Simulation summary

| Compound | Space group | Theory | Remark | Result |
|---|---|---|---|---|
| Mg3MnTe4 | Pmn21, No. 31 | r2SCAN+rVV10 and HSE06 | signs depend on the cell's orientation | piezoelectric tensor component e15 0.09 C/m2; piezoelectric tensor component e24 0.09 C/m2; piezoelectric tensor component e31 0.12 C/m2; piezoelectric tensor component e32 0.12 C/m2; piezoelectric tensor component e33 -0.23 C/m2 |
| BiSiF7 | P21, No. 4 | DFT-r2SCAN | signs depend on the cell's orientation | piezoelectric tensor component e34 -0.10 C/m2; piezoelectric tensor component e36 -0.17 C/m2 |
| Y3ReO7 | C2221, No. 20 | r2SCAN and HSE06 | signs depend on the cell's orientation | piezoelectric tensor component e14 -0.03 C/m2; piezoelectric tensor component e25 0.04 C/m2; piezoelectric tensor component e36 0.06 C/m2 |
| Ba3GeO5 | P-43m, No. 215 | DFT-r2SCAN | signs depend on the cell's orientation | piezoelectric tensor component e14 0.94 C/m2 |
| TeS2 (tellurium disulfide) | C2, No. 5 | r2SCAN+rVV10 and r2SCAN | signs depend on the cell's orientation | piezoelectric tensor component e34 -0.34 C/m2; piezoelectric tensor component e36 0.06 C/m2 |
| Ca4LuO(BO3)3 | Cm | DFT-r2SCAN | signs depend on the cell's orientation | piezoelectric tensor component e31 0.31 C/m2; piezoelectric tensor component e32 0.57 C/m2; piezoelectric tensor component e33 -0.19 C/m2; piezoelectric tensor component e35 -0.16 C/m2 |
| GeO2N | Pm | r2SCAN+rVV10 and r2SCAN | signs depend on the cell's orientation | piezoelectric tensor component e31 0.02 C/m2; piezoelectric tensor component e32 0.03 C/m2; piezoelectric tensor component e33 0.00 C/m2; piezoelectric tensor component e35 0.05 C/m2 |
| BaAsO3 | P1, No. 1 | DFT-r2SCAN | signs depend on the cell's orientation | piezoelectric tensor component e21 -0.33 C/m2; piezoelectric tensor component e22 -0.26 C/m2; piezoelectric tensor component e23 -0.29 C/m2; piezoelectric tensor component e24 0.06 C/m2; piezoelectric tensor component e25 0.08 C/m2; piezoelectric tensor component e26 0.08 C/m2 |
| Fe2AsP3 | Pm, No. 6 | DFT-r2SCAN | signs depend on the cell's orientation | piezoelectric tensor component e31 -0.05 C/m2; piezoelectric tensor component e32 -0.09 C/m2; piezoelectric tensor component e33 -0.10 C/m2; piezoelectric tensor component e35 0.00 C/m2 |
| IrPTe | P213, No. 198 | DFT-r2SCAN | signs depend on the cell's orientation | piezoelectric tensor component e14 0.17 C/m2 |
| SrCaMgSi2O7 | P21 | DFT-r2SCAN | signs depend on the cell's orientation | piezoelectric tensor component e14 -0.17 C/m2; piezoelectric tensor component e16 -0.17 C/m2; piezoelectric tensor component e21 -0.50 C/m2; piezoelectric tensor component e22 -0.40 C/m2; piezoelectric tensor component e23 -0.04 C/m2; piezoelectric tensor component e25 0.02 C/m2 |
| SrAg2SiSe3S | P1, No. 1 | r2SCAN+rVV10 and r2SCAN | signs depend on the cell's orientation | piezoelectric tensor component e11 0.17 C/m2; piezoelectric tensor component e12 0.06 C/m2; piezoelectric tensor component e13 0.17 C/m2; piezoelectric tensor component e14 0.01 C/m2; piezoelectric tensor component e15 0.17 C/m2; piezoelectric tensor component e16 0.12 C/m2 |